In4AlSb5 [R3m]
functional: PET-OMAD-S (machine-learned potential)
cell volume per atom: 33.5 Å³/atom

Cu2HfS4Zn [I-4, tetragonal], +2% uniaxial strain along [110]
functional: DFT-PBE
effective mass of electrons: 0.59 m0

Al6AsP5 [Cm, monoclinic], on the lattice of Ga6P5As
functional: DFT (LDA)
calculated band gap Eg: 1.34 eV

FeNiPt2 [Pmmm, orthorhombic], -2.4% uniaxial strain along [001]
functional: DFT-PBE
net magnetic moment μ: 1.04 μB/atom